Crystal  Symmetry  System  Functional  Remark  Result
ordered AlP$_{0.5}$As$_{0.5}$  No. 160  -  HSE06  -  calculated width of the largest electronic gap close to E$_F$ 1.964 eV; calculated highest occupied to lowest unoccupied eigenvalue gap 1.964 eV
Mg$_2$C$_3$ (magnesium sesquicarbide)  No. 58  (100) surface plane, 13.2 Å film  r²SCAN  -  E$_{surf}$ 1.53 J/m²
Ti$_3$Zn$_2$Ga (100) surface  No. 65  5.9 Å film  PBEsol  -  E$_{surf}$ 1.91 J/m²
CsNaPH  No. 156  -  r2SCAN+D3(BJ)  -  calculated smallest direct gap 1.732 eV
Co$_2$Pt$_3$Ni$_4$  No. 12  Ag on the Pt site ($\mathrm{Ag_{Pt}}$) (next to 3 Co, 7 Ni and 2 Pt), 1 in 12  SevenNet-l3i5 (machine-learned potential)  -  ΔE$_{sub}$ 0.99 eV
Mg$_4$Pt$_2$Ag (10$\bar{1}$1) surface  No. 166  11.5 Å film  LDA  doubtful: it includes the strain energy of another functional's geometry  E$_{surf}$ 1.51 J/m²
RbKAuP  Amm2  neutral K interstitial, 32-atom cell  HSE06  -  calculated width of the largest electronic gap close to E$_F$ 1.466 eV; calculated highest occupied to lowest unoccupied eigenvalue gap 0.000 eV
Pt$_2$AuCu$_5$  No. 139  neutral vacant Cu site ($\mathrm{Va_{Cu}}$) (next to 2 Au, 6 Cu and 4 Pt), 32-atom cell  HSE06  -  electronic DOS in a window of about ±0.4 eV centered on the Fermi energy 0.247 states/eV per atom